DFT results

| Formula | Symmetry | Case | measured | Functional | Remark | Result |
|---|---|---|---|---|---|---|
| Gd₂TiO₅ | No. 62 | - | - | GGA-PBEsol | - | electronic permittivity 4.79; ionic permittivity 12.2; refractive index 2.19; birefringence 0.043; reflectance below the gap 0.139; electronic polarisability 14.5 Å³ per formula unit |
| davanite (K₂TiSi₆O₁₅) | - | - | refractive index = 1.668 (davanite, at 589 nm, greatest principal value) | HSE | - | electronic permittivity 2.61; refractive index 1.61; birefringence 0.040; reflectance below the gap 0.055; electronic polarisability 26.6 Å³ per formula unit |
| ZrSiS | No. 129 | - | - | r²SCAN | may be too low, without LO-TO splitting | highest phonon frequency 397 cm-1 |
| Ta3SBr7 | Cm | - | - | r2SCAN+rVV10 and r2SCAN | - | mean longitudinal polar phonon 20 meV |
| Pt₂NiGe | No. 69 | - | - | r²SCAN | - | rms displacement at 298 K (Ge, a) 0.083 Å; rms displacement at 298 K (Ge, b) 0.086 Å; rms displacement at 298 K (Ge, c) 0.077 Å |
| Sc₂TeO₆ | No. 150 | - | - | r²SCAN | - | energy above hull 0.0 meV/atom; cohesive energy 5.74 eV/atom; density 4.88 g/cm³; formation energy with spin-orbit coupling -2.689 eV/atom |
| NaHg2O2I | P6222 | at 300 K | - | r²SCAN | - | frequency below which heat is carried (50%) 35 cm-1; frequency below which heat is carried (90%) 103 cm-1 |
| BaW₂TeO₉ | No. 4 | T = 300 K | - | r²SCAN | - | lattice thermal conductivity 1.2 W/(m K); isotopically pure lattice thermal conductivity 1.2 W/(m K); lattice thermal conductivity in 100 nm grains 1.1 W/(m K); lattice thermal diffusivity 0.54 mm²/s; isochoric heat capacity 2.21 MJ/(m³ K); heat capacity weighted anharmonic linewidth percent of frequency 3.0 |
| wolframite-type ScNbO4 | P2/c | Nb 3d core level, reference: niobium, in space group 229 | - | r²SCAN | - | binding energy from the valence band top 204.58 eV; binding energy shift 2.28 eV; initial state part of the shift 0.45 eV; screening part of the shift 1.83 eV |
| Ba2PtO3 | Immm | - | - | r2SCAN + SOC | The undoped crystal's own electrons and holes change the coefficient by 10 μV/K or more up to 10¹⁸ per cm³ at 300 K, up to 10²⁰ at 600 K and up to 10²⁰ at 900 K, and the second set's often at heavier doping and lower temperature too. Those values, of which some even have their sign reversed, hang on the gap, and on giving electrons and holes the same relaxation time. r2SCAN usually makes a gap too narrow. HSE06 gives these bands a gap of 1.71 eV | undoped conductivity over relaxation time (300 K) 0.0041 ×10¹⁸ per Ω m s; undoped conductivity over relaxation time (600 K) 0.50 ×10¹⁸ per Ω m s; undoped conductivity over relaxation time (900 K) 3.0 ×10¹⁸ per Ω m s |
| HfTi₂Ni₃PdAs₄ | No. 6 | p-type transport | - | HSE06 + SOC | - | highest power factor over relaxation time (300 K) 3.5 ×10¹⁰ W/(m K² s); highest power factor over relaxation time (600 K) 6.6 ×10¹⁰ W/(m K² s); highest power factor over relaxation time (900 K) 6.0 ×10¹⁰ W/(m K² s) |
| ordered ZnTe₀.₅Se₀.₅ | No. 156 | - | - | r2SCAN + SOC | The undoped crystal's own electrons and holes change the coefficient by 10 μV/K or more up to 10¹⁸ per cm³ at 900 K, and the second set's often at heavier doping and lower temperature too. Those values hang on the gap, and on giving electrons and holes the same relaxation time. r2SCAN usually makes a gap too narrow. HSE06 gives these bands a gap of 1.21 eV | undoped conductivity over relaxation time (600 K) 0.0014 ×10¹⁸ per Ω m s; undoped conductivity over relaxation time (900 K) 0.031 ×10¹⁸ per Ω m s |
| beta-Na2S2 | P63/mmc | holes | - | r2SCAN + SOC | - | highest power factor over relaxation time (300 K) 20 ×10¹⁰ W/(m K² s); highest power factor over relaxation time (600 K) 46 ×10¹⁰ W/(m K² s); highest power factor over relaxation time (900 K) 62 ×10¹⁰ W/(m K² s) |
| KBe₂(BO₃)F₂ | No. 155 | free carriers (electrons) | - | HSE06 + SOC | - | Seebeck coefficient at 600 K (doping 1e+18 per cm³) -514 μV/K; Seebeck coefficient at 600 K (doping 1e+19 per cm³) -318 μV/K; Seebeck coefficient at 600 K (doping 1e+20 per cm³) -139 μV/K |
| CaLa2B10O19 | C2 | holes | - | r2SCAN + SOC | The holes are so heavy that they may hop rather than move in bands, which the calculation assumes | Seebeck coefficient at 300 K (doping 1e+18 per cm³) 804 μV/K; Seebeck coefficient at 300 K (doping 1e+19 per cm³) 605 μV/K; Seebeck coefficient at 300 K (doping 1e+20 per cm³) 408 μV/K; Seebeck coefficient at 300 K (doping 1e+21 per cm³) 218 μV/K |
| LaMnN₂ | No. 59 | - | - | r²SCAN | - | rms displacement at 298 K (La, a) 0.064 Å; rms displacement at 298 K (La, b) 0.067 Å; rms displacement at 298 K (La, c) 0.063 Å; rms displacement at 298 K (Mn, a) 0.076 Å; rms displacement at 298 K (Mn, b) 0.053 Å; rms displacement at 298 K (Mn, c) 0.063 Å |